Within rev-vdW-DF2//r²SCAN+rVV10, the etch step (*Ge)3GeCl + H(g) → (*Ge)2GeHCl + *Ge• (H• breaking the Ge-Ge back bond) on mono-Cl-terminated Ge(111), one Cl per top-layer Ge (1.25 nm² cell) (remark: r2SCAN+rVV10 missed its lab check on barriers; its electronic state is in doubt; semilocal DFT tends to lower or remove radicals' barriers; the saddle may be that of another motion) is found to have a reverse activation energy of 0.97 eV.
ordinary oxygen site in the vicinity of the interface of amorphous HfO₂ on amorphous InGa₃Zn₂O₈ (6.3 Å into the amorphous InGa3Zn2O8 from interface 2, total charge +1, reaction: O-H → H on another O, sought towards the channel's middle) was studied in HSE06 (remark: one path at one site in one model; the products have a lower arrangement; not checked against measurements), where its reverse activation energy equals 0.80 eV.
AsGaIn≡As• near Al₂O₃ on As-terminated In₀.₅Ga₀.₅As(001) (1.4 Å into the In0.5Ga0.5As from interface 2, the lower As-terminated (001) face of In0.5Ga0.5As against Al2O3, total charge 0, reaction: As-H → bare As + H in a nearby bond) was studied in HISS (remark: one path at one site in one model; the bonds that change differ from those named; not checked against measurements), where its reverse activation energy equals 1.67 eV.
Within RPBE//r²SCAN+rVV10, the etch step *NH2 + *NH → *N + NH3(g) (NH3 forming from NH2 and a neighbouring NH; once the site has reacted with 3 HCl) on adsorbate-free TiN(100) (1.16 nm² cell) (remark: not checked against measurements; a higher saddle may lie on the way; its electronic state is in doubt; the initial surface may have a lower form; the saddle covers only a later part of the step; the saddle covers only part of the step) is found to have a reverse activation barrier relative to the adsorbed products of 1.63 eV.
Within RPBE, an O vacancy near the interface between amorphous Al₂O₃ and bixbyite In₂O₃(001), Al₂O₃ on top (4.7 Å into the bixbyite In2O3 from interface 1, total charge 0, reaction: the O vacancy + H2 → 2 H on its cations) (remark: one path at one site in one model; an end point may not be fully relaxed; not checked against measurements) is found to have a reverse activation energy of 1.15 eV.
Within r²SCAN+rVV10, the ligand transfer O* + BBr3 → O-BBr2* + Br*, which hands Br to a top Mo atom (originally bonded to 6 O) on bare (010) face of alpha-phase MoO₃ (1.29 nm² cell) (remark: not checked against measurements; a higher saddle may lie on the way; the saddle covers only part of the step; the slab may be too thin) is found to have a reverse activation energy of 0.19 eV.
V_O near the a-Al₂O₃/a-InGaZn₄O₇ interface (6.4 Å into the amorphous InGaZn4O7 from interface 1, total charge +2, reaction: H in the O vacancy + H on a nearby anion → the vacancy + H2) was studied in HSE06 (remark: one path at one site in one model; the end is hardly a minimum; the products have a lower arrangement; not checked against measurements), where its reverse activation energy equals 0.01 eV and its ΔE = E_final − E_initial equals 1.21 eV.
an N dangling bond bonded to two Si and one Ga, close to the interface of Si₃N₄ on polar Al₀.₂₅Ga₀.₇₅N faces (1.1 Å into the amorphous Si3N4 from interface 1, the metal face, (0001), of Al0.25Ga0.75N against Si3N4, total charge 0, reaction: N-H + H′2 → N-H′ + HH′) was studied in HISS (remark: one path at one site in one model; an end point may not be fully relaxed; more than one step, with one saddle converged; not checked against measurements), where its reverse activation energy equals 2.08 eV.
Within RPBE//r²SCAN+rVV10, the etch step (*N)2(*NH)SiF + HCl(g) + NH3(g) → (*N)2SiClF···*NH2 + NH3(g) (HCl adding across the Si-N back bond (to *NH), with NH3 as the proton's relay) on β-Si3N4(0001) with 6.0 NH2 and 6.0 NH per nm² (1.50 nm² cell) (remark: r2SCAN+rVV10 missed its lab check on barriers; a higher saddle may lie on the way; the saddle covers only a later part of the step; the saddle covers only part of the step) is found to have a back-reaction barrier from an intermediate of 2.23 eV.
Within r²SCAN+rVV10, the etch step F(g) → F (on its neighbour Ge), with none of the surface's bonds parted (the first reaction of F• near the Ge-Ge back bond of (*Ge)GeF3; once the site has reacted with 2 F2) on Si₀.₅Ge₀.₅(100)-(2×1) surface, each dimer atom capped by one F (1.22 nm² cell) (remark: this method missed its lab check on barriers; a barrierless path may exist; a lower path may exist; another bond may react more easily; its electronic state is in doubt; one random arrangement of the alloy; semilocal DFT tends to lower or remove radicals' barriers; the etchant has already bound at the start; the product is barely a minimum; the saddle covers only part of the step; the saddle may be that of another motion) is found to have a reverse activation energy of 0.02 eV.
Within HISS, an O vacancy near the interface of amorphous SiO2 on amorphous InGaZnO4 (model 2) (0.4 Å into the amorphous SiO2 from interface 1, total charge +1, reaction: H in the O vacancy → the vacancy + H on a nearby anion) (remark: one path at one site in one model; an end point may not be fully relaxed; may include a change elsewhere in the stack; more than one step, with one saddle converged; the products have a lower arrangement; not checked against measurements) is found to have a reverse activation energy of 0.27 eV.
The ligand transfer F* + Si(CH3)3(NMe2) → NMe2* + SiF(CH3)3, which hands NMe2 to a top Zn atom (originally bonded to 4 F and 1 O) on fluorinated wurtzite ZnO(101̄0) with 11.9 F/nm² (1.34 nm² cell) was studied in rev-vdW-DF2//r²SCAN+rVV10 (remark: r2SCAN+rVV10 missed its lab check on barriers; a higher saddle may lie on the way; a spin crossing wasn't calculated; its electronic state is in doubt; the barrier may be largely the molecule's release from another site; the path was followed in a higher electronic state; the surface is metastable, as it has a lower form), where its reverse activation barrier relative to the adsorbed products equals 0.66 eV.